Calculated properties

formula; symmetry; method; a-axis length [Å]; lattice constant c [Å]
CuPt-ordered Ga2AsSb; R3m; GGA-PBE; 4.232; 20.74